Crystal  Symmetry  System  Method  HSE06+D4 adsorption energy of fluorine [eV]
magnesium hafnate  #148  (0001) face  the study of adsorption in HSE06+D4 (starting from r2SCAN's structures)  2.056